crystal  method  remark  result
baddeleyite-type ZrO₂ (001) with a Rh (111) overlayer  r2SCAN+rVV10 with HSE06 band edges  -  n-type SBH 1.74 eV
HfNi2Si2 on 6H-SiC(0001)  r2SCAN with HSE06 band edges  this method failed its lab check  n-type SBH 1.69 eV; p-type SBH 1.22 eV
Ni (111)/1L MoSSe (S side down) junction  r2SCAN+rVV10 with HSE06 band edges  this method failed a lab check: a barrier's change between two contacts, against spectra  n-type SBH 0.685 eV; p-type SBH 1.262 eV
TaSe₂/1L GaS junction  r2SCAN+rVV10 with HSE06 band edges  this method failed a lab check: a barrier's change between two contacts, against spectra  n-type SBH 1.898 eV; p-type SBH 1.376 eV